crystal & case & method & remark & result \\
\hline
V_O containing one H in amorphous In_1Ga_3Zn_6O_x & mean over sites & HSE06 hybrid DFT & a learned potential made the glass; not checked against measurements & reaction energy per H of filling the vacancy from H2 gas (negative if favourable) (charge 0 when empty and +1 when filled, Fermi level at the conduction band minimum) -0.29 eV; reaction energy per H of filling the vacancy from H2 gas (negative if favourable) (charge +2 when empty and +1 when filled, Fermi level at the conduction band minimum) -0.67 eV \\
V_O filled by one H in amorphous Ga-Zn-O, Ga:Zn = 1:5 & mean over sites & HSE06 (relaxed in HSE06) & a learned potential made the glass; not checked against measurements & reaction energy per H of filling the vacancy from H2 gas (negative if favourable) (charge 0 when empty and +1 when filled, Fermi level at the conduction band minimum) -0.21 eV; reaction energy per H of filling the vacancy from H2 gas (negative if favourable) (charge +2 when empty and +1 when filled, Fermi level at the conduction band minimum) -1.13 eV \\
V_O + 1H defect complex in low-density a-InGaZnO₄, ρ = 5.24 g cm⁻³ & mean over sites & HSE06 (relaxed in HSE06) & a learned potential made the glass; not checked against measurements & reaction energy per H of filling the vacancy from H2 gas (negative if favourable) (charge 0 when empty and +1 when filled, Fermi level at the conduction band minimum) -0.11 eV; reaction energy per H of filling the vacancy from H2 gas (negative if favourable) (charge +2 when empty and +1 when filled, Fermi level at the conduction band minimum) -0.76 eV \\
an O vacancy holding two H in amorphous In-Ga-Zn oxide (In:Ga:Zn = 2:1:1) & mean over sites & HISS & a learned potential made the glass; not checked against measurements & reaction energy per H of filling the vacancy from H2 gas (negative if favourable) (charge 0 when empty and 0 when filled, Fermi level at the conduction band minimum) 0.12 eV; reaction energy per H of filling the vacancy from H2 gas (negative if favourable) (charge +2 when empty and 0 when filled, Fermi level at the conduction band minimum) -0.32 eV \\
an O vacancy holding two H in amorphous In-Zn oxide (In:Zn = 1:3) & mean over sites & r2SCAN meta-GGA & a learned potential made the glass; not checked against measurements & reaction energy per H of filling the vacancy from H2 gas (negative if favourable) (charge 0 when empty and 0 when filled, Fermi level at the conduction band minimum) 0.16 eV; reaction energy per H of filling the vacancy from H2 gas (negative if favourable) (charge +2 when empty and 0 when filled, Fermi level at the conduction band minimum) 0.65 eV \\
V_O filled by one H in amorphous Ga-Zn-O, Ga:Zn = 2:1 & mean over sites & HSE06 hybrid DFT & a learned potential made the glass; not checked against measurements & reaction energy per H of filling the vacancy from H2 gas (negative if favourable) (charge 0 when empty and +1 when filled, Fermi level at the conduction band minimum) 0.14 eV; reaction energy per H of filling the vacancy from H2 gas (negative if favourable) (charge +2 when empty and +1 when filled, Fermi level at the conduction band minimum) -0.92 eV \\
V_O filled by one H in amorphous In-Zn-O, In:Zn = 1:5 & mean over sites & HSE06 (relaxed in HSE06) & a learned potential made the glass; not checked against measurements & reaction energy per H of filling the vacancy from H2 gas (negative if favourable) (charge 0 when empty and +1 when filled, Fermi level at the conduction band minimum) -0.68 eV; reaction energy per H of filling the vacancy from H2 gas (negative if favourable) (charge +2 when empty and +1 when filled, Fermi level at the conduction band minimum) -0.50 eV \\
V_O containing one H in amorphous In_3Ga_1Zn_1O_x & mean over sites & DD-PBE0 & a learned potential made the glass; not checked against measurements & reaction energy per H of filling the vacancy from H2 gas (negative if favourable) (charge 0 when empty and +1 when filled, Fermi level at the conduction band minimum) -0.36 eV; reaction energy per H of filling the vacancy from H2 gas (negative if favourable) (charge +2 when empty and +1 when filled, Fermi level at the conduction band minimum) -0.47 eV \\
an O vacancy holding one H in amorphous In-Ga-Zn oxide (In:Ga:Zn = 1:1:2) & mean over sites & r2SCAN meta-GGA & a learned potential made the glass; not checked against measurements & reaction energy per H of filling the vacancy from H2 gas (negative if favourable) (charge 0 when empty and +1 when filled, Fermi level at the conduction band minimum) -0.45 eV; reaction energy per H of filling the vacancy from H2 gas (negative if favourable) (charge +2 when empty and +1 when filled, Fermi level at the conduction band minimum) -0.37 eV \\
V_O filled by one H in amorphous Ga-Zn-O, Ga:Zn = 1:1 & mean over sites & r2SCAN meta-GGA & a learned potential made the glass; not checked against measurements & reaction energy per H of filling the vacancy from H2 gas (negative if favourable) (charge 0 when empty and +1 when filled, Fermi level at the conduction band minimum) -0.16 eV; reaction energy per H of filling the vacancy from H2 gas (negative if favourable) (charge +2 when empty and +1 when filled, Fermi level at the conduction band minimum) -0.92 eV \\
V_O containing one H in amorphous In_5Ga_1Zn_6O_x & mean over sites & HISS & a learned potential made the glass; not checked against measurements & reaction energy per H of filling the vacancy from H2 gas (negative if favourable) (charge 0 when empty and +1 when filled, Fermi level at the conduction band minimum) -0.35 eV; reaction energy per H of filling the vacancy from H2 gas (negative if favourable) (charge +2 when empty and +1 when filled, Fermi level at the conduction band minimum) -0.67 eV \\